Simulation summary

[PBEsol ΔSCF on HSE06 geometries] Si4O5N2 on Si(001), Si atom (bonded to 1 O at 1.65 Å and 3 Si at 2.34 to 2.38 Å; 5.0 Å from the defect's centre; 2.3 Å into the Si from the interface) at interstitial H (charge 0; spin moment 1 μB; 0.4 Å into the Si from the interface) in a stack (remark: atoms' shifts narrowly missed their lab check; one small model of the interface; the frozen core made Si's shifts 12% too large in test molecules): initial-state part of the Si 2p shift (relative to the same atom without the defect) = -0.01 eV, final-state (screening) part of the Si 2p shift (relative to the same atom without the defect) = -0.01 eV
[LDA on r2SCAN geometries] CdTe (space group F-43m), slip by 1/6[11-2] on the (111) plane, glide-type plane, not shuffle (remark: not checked against measurements): unstable stacking fault energy (relaxed only along the normal) = 600 mJ/m², fault energy after the whole slip (relaxed only along the normal) = 16.4 mJ/m²
[r2SCAN+rVV10] AsMe3 adsorbed on bare Cu(111), not dissociated, surface concentration 1.14E14 cm-2: deformation energy of the surface = 0.03 eV, deformation energy of the adsorbate = 0.07 eV, interaction energy of the deformed adsorbate and surface = -1.56 eV, nonlocal dispersion term of the adsorption energy = -0.45 eV
[r2SCAN+rVV10] pseudomorphic Ir on Au(110) (remark: this method missed its lab check on wetting; two layers have merged into one denser, buckled layer; includes a change of the substrate itself; a form with a torn or sheared substrate is lower): energy per atom to add monolayer 2 from the unstrained bulk metal = -0.03 eV
[r2SCAN with HSE06 band edges] alpha-Ga₂O₃ (space group R-3c), N replacing O (N_O), chemical potentials referenced to the elemental phases (remark: not checked against measurements): formation energy with Fermi level in mid gap = 4.97 eV, most stable charge with Fermi level in mid gap = -1 e
[r2SCAN on r2SCAN+rVV10 geometries] bare (001) surface of C54-TiSi₂, surface Si atom (bonded to 2 Si and 3 Ti, and to O of the adsorbate; 0.1 Å above the adsorbate-free surface's top heavy atom) beside adsorbed atomic O, surface coverage 0.64 nm⁻² (remark: the thin slab distorts; the surface is metastable, as it has a lower form): Bader charge of Si (ground state) = 0.42 e, Bader charge of Si (with the core hole, counting its charge) = -0.05 e
[B2GP-PLYP-D3(BJ)//ωB97X-D3(BJ)] the gas-phase dissociative electron attachment e⁻ + ZrH4 → ZrH3⁻ + H (remark: not checked against measurements; a ground state's spin is unsure): thermochemical threshold energy at 0 K = 2.37 eV
[a collision-limit estimate on r2SCAN-D4//PBE0-D3(BJ) with Lindemann falloff] gas-phase reaction Al(CH3)Br2 → AlBr2 + CH3 (remark: not checked against measurements): log10 of an upper bound on the rate constant in s⁻¹ (300 °C, in 100 Pa of N2) = -11.4
[rev-vdW-DF2] the reaction SiCl3* → SiCl2* + Cl* on Si-terminated tetragonal MoSi2(112): Cl-Si distance in the transition state (breaking bond) = 2.62 Å, magnitude of the transition state's imaginary frequency (rigid slab) = 24 cm-1, net Bader charge on the adsorbate in the transition state = -0.68 e, zero-point correction to the forward barrier = -0.02 eV
[optB88-vdW//r2SCAN+rVV10] bare cubic TaN(100), distorted, butylphosphonic acid adsorbed, A = 1.54 nm² per cell (remark: not checked against measurements; a structure isn't fully relaxed; its electronic state is in doubt; the adsorbed molecule has all but reacted; the ideal slab's distortion is peculiar to this cell): molecular adsorption energy (negative if bound) = -2.55 eV
[r2SCAN+rVV10 on rescaled r2SCAN geometries] Al₃Ni₂ (space group P-3m1), bound C–vacancy pair, with the vacancy on the Al site,, the lowest of the inequivalent Al sites, C next to 4 Ni and 1 Al, including the vacancy's formation, C taken from diamond, removed Al referred to the pure element (remark: not checked against measurements): solution energy (without zero-point energy) = 4.49 eV
[r2SCAN-D4//PBE0-D3(BJ)] gas-phase reaction cyclo[CH2CH2CH2CHCH] → cyclo[CH2CHCH2CHCH] + H (remark: not checked against measurements): reaction enthalpy at 298 K = 377.0 kJ/mol
[ωB97M-V/SMD//B3LYP-D4] second transition state in the aqueous cleavage of the Si-H bond of Si(GeH3)(OH)2-H (a cluster model of SiGe) by water, 3 further explicit waters, in pure water, associative path; at this point: Si-H breaks and H transfer: Si-H Wiberg bond order (bond to the leaving group) = 0.39, intrinsic atomic orbital charge on the central Si = 1.44 e, intrinsic atomic orbital charge on the leaving H = -0.28 e
[r2SCAN-D4//ωB97X-D3(BJ)] gas-phase EI fragmentation pathway Fe(C₄H₆)(CO)₃ + e⁻ → [Fe(C₄H₆)(CO)₂]⁺ + CO + 2e⁻, ligand: butadiene (remark: not checked against measurements; the double hybrid and the other functionals disagree; a ground state's spin is unsure): thermochemical threshold energy at 0 K = 9.18 eV
[r2SCAN+rVV10] amorphous SiO₂ with 4.1 OH groups/nm², N atom (in C12H33HfN4; bonded to H, 2 C and Hf; donating an H bond to O) of reacted Hf(NEtMe)4 (turned into C12H33HfN4 (with H from the slab, on O)), surface coverage 0.69 nm⁻² (remark: one small patch, and a learned potential made the glass; the surface is metastable, as it has a lower form; other products may be lower): bond length N-H = 1.02 Å, bond length N-C = 1.48 Å, bond length N-Hf = 2.50 Å, hydrogen-bond length from H to its acceptor (donated to O) = 2.21 Å, height above the adsorbate-free surface's top heavy atom = -0.1 Å
[CCSD(T)//ωB97X-D3(BJ)] the gas-phase dissociative electron attachment e⁻ + HfCl(OH)2 → Hf(OH)2⁻ + Cl (remark: not checked against measurements): thermochemical threshold energy at 0 K = 4.82 eV
[RPBE at r2SCAN's lattice] 4H-SiC (space group P63mc), F on C's site next to Ti on Si's site, 4H polytype, charge -1, C1 symmetry: bond length F-Si (at the defect) = 1.634 Å
[HSE06] substitutional N at the O site in a-InGaZnO with In:Ga:Zn = 4:1:1, O site, original bond lengths Ga–O 1.98 Å, Zn–O 2.05 Å, In–O 2.11 and 2.21 Å (remark: a learned potential made the glass; not checked against measurements, and a related check on crystals missed; a single hole may be bound too weakly; one site in one model; may include the glass's own relaxation): transition level below conduction band (0/-1) = 1.00 eV, transition level above valence band (0/-1) = 1.29 eV
[B2GP-PLYP-D3(BJ)//ωB97X-D3(BJ)] gas-phase dissociation AlBr3(PMe3) → AlBr2(PMe3) + Br (remark: not checked against measurements): bond dissociation energy at 0 K = 4.54 eV
[r2SCAN ΔSCF on r2SCAN+rVV10 geometries] bare RuAl(110), O atom (in CO; bonded to C) of reacted COS (split into CO (on Ru) and S (on Al and Ru)), coverage 1.00 per nm² (remark: not checked against measurements; other products may be lower): core-level O 1s binding-energy shift (relative to O bonded to C in gaseous COS, after adding the adsorbate-free surface's work function) = -3.98 eV, initial-state part of the O 1s shift (relative to O bonded to C in gaseous COS, after adding the adsorbate-free surface's work function) = -0.77 eV, final-state (screening) part of the O 1s shift (relative to O bonded to C in gaseous COS, after adding the adsorbate-free surface's work function) = -3.21 eV
[r²SCAN] Ti substituting for Al at the Σ3 (112)[1-10] symmetric tilt grain boundary in L12 Al3Sc, one solute atom per 1.64 nm² (remark: not checked against measurements; the host has moments that may be an artifact; the cut leaves faces that lie above the crystal's plain ones): Rice-Wang change in the work of separation per solute atom (negative if embrittling) (solute at its most stable site on either fracture surface) = 0.38 eV, change in the work of separation per area (solute at its most stable site on either fracture surface) = 0.04 J/m², free-surface segregation energy from a substitutional site in bulk Al3Sc (negative if bound) (solute at its most stable site on either fracture surface) = -0.87 eV
[rev-vdW-DF2] ZnPd₂ (space group Pnma): volume = 14.5 Å³/atom
[r²SCAN] Ga vacancy near the interface of Al2O3 on GaN(0001), in GaN, 1.6 Å from interface 2 (GaN (000-1), N face, against Al₂O₃), 4 N neighbours (remark: one site in one model; the same calculation in HSE06 missed its lab check): transition level above valence band of GaN (-1/-2) = 1.47 eV
[PBEsol] polar orthorhombic Hf₀.₅Zr₀.₅O₂ (space group 29) with a cation-site Ge fraction of 6.25%, (111) film, +1% biaxial strain, Hf₁₅Zr₁₅Ge₂O₆₄ SQS cell, single domain, axis 1 = long axis, axis 3 ∥ P (fluorite reference) (remark: not checked against measurements): piezoelectric constant d33,f of a clamped film (along its normal) = -2.45 pm/V